r2SCAN+rVV10//rev-vdW-DF2 gives the C2H5 adsorbate on Ir(111) with an existing adlayer of 1.9 C5H4Me per nm² (1.61 nm² of surface per periodic cell) (remark: the same calculation in rev-vdW-DF2 missed its lab check on clean surfaces; the clean surface's cell may differ in width) a change in E_ads with respect to the pristine surface (positive = less strongly bound) of 0.10 eV.
optB88-vdW//rev-vdW-DF2 gives Ti(N(CH3)2)2Cl2 adsorbed on Al-terminated γ-TiAl(110) precovered with 3.7 CH3CH(CH2)CH3 per nm² (1.37 nm² of surface per periodic cell) (remark: the same calculation in rev-vdW-DF2 missed its lab check on clean surfaces; the surface itself rearranges; may include a further rebuilding of the surface; it binds differently on the clean surface) a change in E_ads with respect to the pristine surface (positive = less strongly bound) of 1.63 eV.
rev-vdW-DF2 gives HCOOH adsorbed on the (0001) surface of ruthenium precovered with 1.3 hfac per nm² (1.59 nm² cell, hfac: hexafluoroacetylacetonate) (remark: this method missed its lab check on clean surfaces; an adsorbed state may be short-lived; the clean surface's cell may differ in width) a change in E_ads with respect to the pristine surface (positive = less strongly bound) of -0.30 eV.
r2SCAN+rVV10//rev-vdW-DF2 predicts that SiCl4/Si-terminated Mo3Si(110) with an Cl precoverage of 4.4 nm⁻² (1.35 nm² of surface per periodic cell) (remark: the same calculation in rev-vdW-DF2 missed its lab check on clean surfaces; it binds differently on the clean surface) has a change in E_ads with respect to the pristine surface (positive = less strongly bound) of -0.11 eV.
r2SCAN+rVV10//rev-vdW-DF2 gives Ni(CH2CHCH2)Cp adsorbed on Ni/Si-terminated NiSi(111) precovered with 2.6 N(CH3)2 per nm² (1.16 nm² of surface per periodic cell) (remark: the same calculation in rev-vdW-DF2 missed its lab check on clean surfaces; it binds differently on the clean surface) a change in E_ads with respect to the pristine surface (positive = less strongly bound) of 0.70 eV.
rev-vdW-DF2 predicts that H(ads) on Mo(110) with 2.3 C5H4Et(ads) per nm² already present (1.75 nm² of surface per periodic cell) (remark: this method missed its lab check on clean surfaces; the clean surface's cell may differ in width) has a change in E_ads with respect to the pristine surface (positive = less strongly bound) of 0.00 eV.
rev-vdW-DF2 gives adsorbed SiH3SiH2 on Me-amd-precovered (3.2 nm⁻²) Co/Si-terminated CoSi(100) (1.56 nm² cell, Me-amd: N,N'-dimethylacetamidinate) (remark: this method missed its lab check on clean surfaces; the layer has a lower arrangement that the search missed; the clean surface's cell may differ in width) a change in E_ads with respect to the pristine surface (positive = less strongly bound) of 1.90 eV.
optB88-vdW//rev-vdW-DF2 gives AlI3 adsorbed on Al/Ni-terminated NiAl(110) precovered with 3.0 (EtCp) per nm² (1.64 nm² cell) (remark: the same calculation in rev-vdW-DF2 missed its lab check on clean surfaces; an adsorbed state may be short-lived; it may split as it lands; the clean surface's cell may differ in width; it binds differently on the clean surface) a change in E_ads with respect to the pristine surface (positive = less strongly bound) of 0.13 eV.
optB88-vdW//rev-vdW-DF2 predicts that CH3CH(CH3)OH adsorbed on the (111) surface of rhodium precovered with 1.3 hfac per nm² (1.57 nm² cell, hfac: hexafluoroacetylacetonate) (remark: the same calculation in rev-vdW-DF2 missed its lab check on clean surfaces; the clean surface's cell may differ in width) has a change in E_ads with respect to the pristine surface (positive = less strongly bound) of -0.57 eV.
r2SCAN+rVV10//rev-vdW-DF2 gives AlH(CH3)2 adsorbed on the mixed aluminum/iridium-terminated (110) face of IrAl already carrying 3.9 aluminum adatoms per square nanometer (1.02 nm² of surface per periodic cell) (remark: the same calculation in rev-vdW-DF2 missed its lab check on clean surfaces; it may split as it lands; a bond is so stretched that an adsorbate may be little more than its pieces; the clean surface was searched harder than the layer) a change in E_ads with respect to the pristine surface (positive = less strongly bound) of 1.18 eV.
rev-vdW-DF2 predicts that SiH3Cl adsorbed on Si-terminated C54-TiSi2(111) precovered with 3.7 N(CH3)2 per nm² (1.36 nm² cell) (remark: this method missed its lab check on clean surfaces; an adsorbed state may be short-lived; it may split as it lands; a pose with a barely broken bond is lower) has a change in E_ads with respect to the pristine surface (positive = less strongly bound) of -0.02 eV.
rev-vdW-DF2 predicts that SiH3SiH2/Si-terminated TaSi2(10-12) with an Br precoverage of 7.9 nm⁻² (1.53 nm² of surface per periodic cell) (remark: this method missed its lab check on clean surfaces; the surface itself rearranges; an adsorbed state may be short-lived; the layer has a lower arrangement that the search missed; may include a further rebuilding of the surface; the clean surface was searched harder than the layer) has a change in E_ads with respect to the pristine surface (positive = less strongly bound) of 1.99 eV.